Computed values

We ran PBEsol on Ti3Te2Se in R32 and found that its K_0 is 107 GPa.
We ran PET-OMAD-S (machine-learned potential) on TiZrB₄ in P6/mmm and found that its K_0 is 224 GPa.
We ran HSE06 on MgNi₂Zn₃ in P6/mmm and found that its K_0 is 102 GPa.
We ran PBEsol on Ca₂Mn₂Rh₂As₃P in C2 (remark: doubtful: it relaxed to a cell whose proportions differ from the given one's by over 8%) and found that its K_0 is 103 GPa.
When Na2CdSnSe3S in P1 is calculated with MACE-MPA-0 (machine-learned potential), the K_0 is 27 GPa.
We ran rVV10 on Mo₃S₅Te in P31m and found that its K_0 is 44 GPa.
When Al₄As₃Sb in R3m is calculated with LDA, the K_0 is 68 GPa.
When Ba₆MgZnSe₈ in R32 is calculated with SG4, the K_0 is 38 GPa.
When FePdNi in I4mm is calculated with r2SCAN, the K_0 is 188 GPa.
When ScTiB₄ in P6/mmm (superlattice with a 1 + 1 repeat) is calculated with PET-OMAD-S (machine-learned potential), the K_0 is 202 GPa.
When AgNiSb2 in P-3m1 is calculated with SevenNet-0 (machine-learned potential), the K_0 is 85 GPa.
When LiZrPdIn in F4̄3m is calculated with PBEsol, the K_0 is 117 GPa.
We ran PET-MAD-S 1.6 (machine-learned potential) on InAl₂PAs₂ in I4̄m2 and found that its K_0 is 67 GPa.
We ran PET-OMat-S (machine-learned potential) on KNaZn₂Sb₂ in P3̄m1 and found that its K_0 is 25 GPa.
We ran PBEsol on AgZn₂AlSO₃ in Cm and found that its K_0 is 112 GPa.
When AgHg2GaSe2S2 in Fmm2 is calculated with PBEsol, the K_0 is 60 GPa.